Calculated properties

Compound, Space group, Case, Functional, Remark, Result
In2GaP2Sb, P3m1, -, DFT-PBEsol, -, unit-cell parameter a 4.194 Å; c lattice constant 10.41 Å; density 5.060 g/cm³; mean distance to the closest neighbouring atom 2.507 Å; mean separation ⟨d⟩ between phosphorus and its 4 closest neighbors 2.511 Å
BaSrCuO2Br, R-3m, "m/n superlattice, m = 2, n = 2", DFT (LDA), doubtful, effective mass of electrons 0.99 m0
MoRu2Co, P-6m2, -, MACE-MPA-0 (machine-learned potential), -, average volume per atom 14 Å³/atom
lanthanum scandate (LaScO3), P63/mmc, -, DFT (LDA), -, hole effective mass mh* harmonically averaged over directions 1.944 m0
InAlPBi, P3m1, -, MACE-MPA-0 (machine-learned potential), -, average volume per atom 28 Å³/atom
MnFeNi2, I-4m2, -, DFT-PBEsol, not the ground state, N(E) within ~0.4 eV of EF 1.562 states/eV per atom; spin polarization P close to the Fermi level 4.71 %; maximum local spin moment 0.900 Bohr magnetons
ordered AlSe0.5S0.5, -, "2D slab, bilayer, one layer rotated by 180°, Se directly above S", hybrid DFT (HSE06), doubtful, ionization potential 6.5 eV
BaSrTiSnO6, P4/mmm, 2 + 2 superlattice, DFT (LDA), -, hole effective mass mh* harmonically averaged over directions 1.401 m0
lead(II) iodide (PbI2), -, "2D slab, parallel-stacked bilayer with I directly above non-interfacial I", PBE+D3(BJ), -, interlayer binding energy of the bilayer 0.193 J/m2
TaNb5C3N3, P-62m, "m/n superlattice, m = 2, n = 2", DFT-PBE, -, N(E) within ~0.4 eV of EF 0.384 states/eV per atom
ordered InAl0.5Ga0.5O3, R3, "m/n superlattice, m = 1, n = 1", SevenNet-l3i5 (machine-learned potential), -, B0 162 GPa
BiSbSeTe2, -, "2D slab, bilayer, one layer rotated by 180°, Te directly above Se", DFT (LDA), doubtful, electron affinity χ 4.7 eV
CoNiCu2Al4, P4/mmm, "m/n superlattice, m = 2, n = 2", DFT-PBEsol, -, N(E) within ~0.4 eV of EF 0.320 states/eV per atom; spin polarization P close to the Fermi level -2.04 %; maximum local spin moment 0.509 Bohr magnetons
InGaSe2, -, sheet, PBE+D3(BJ), doubtful, ionization potential 6.0 eV
La2Pt2SiGe, Pmm2, 2 + 2 superlattice, DFT (r2SCAN), -, mean separation ⟨d⟩ between silicon and its 3 closest neighbors 2.432 Å
BiSbSe2Te, -, "2D slab, bilayer, 0° twist, Se atop Se", DFT (LDA), -, calculated bandgap energy 0.6 eV
ordered SrMg0.5Zn0.5F4, P4/mmm, "m/n superlattice, m = 2, n = 2", DFT-PBEsol, -, hole effective mass mh* harmonically averaged over directions 2.027 m0
MnFeS2O8, C2/m, "m/n superlattice, m = 1, n = 1", DFT-PBE, -, mean separation ⟨d⟩ between manganese and its 6 closest neighbors 2.218 Å; mean separation ⟨d⟩ between iron and its 6 closest neighbors 2.160 Å
NbReP2, Pmm2, -, revPBE, -, N(E) within ~0.4 eV of EF 0.478 states/eV per atom
titanium disulfide (TiS2), -, "2D slab, parallel-stacked bilayer, S on top of Ti", vdW-DF2, -, ionization potential 6.2 eV
ordered In0.5Ga0.5Te, -, "2D slab, bilayer, parallel stacking, Te above a hollow site", PET-OMAD-S+D3(BJ) (machine-learned potential), -, interlayer binding energy of the bilayer 0.497 J/m2
GaCBr, -, "2D slab, bilayer, 0° twist, Br atop Br", r2SCAN+D3(BJ), doubtful, N(E) within ~0.2 eV of EF 0.126 states/eV per atom
LaSiGe, I-4m2, "m/n superlattice, m = 1, n = 1", PET-MAD-S 1.6 (machine-learned potential), -, isotropic shear modulus μ (Hill approximation) 22.13 GPa; polycrystalline Young's modulus (Hill) 59.57 GPa; maximum zone-centre vibrational frequency of the computational cell 371.3 cm-1; Poisson's ratio νH in the Hill approximation 0.346; longitudinal wave speed cL in a polycrystal 3.986 km s⁻¹; shear sound speed (polycrystalline) 1.935 km s⁻¹
ordered Sn0.25Ge0.75S, Pm, -, DFT (LDA), doubtful: it includes the strain energy of another functional's geometry, formation energy from the elements -0.4 eV per atom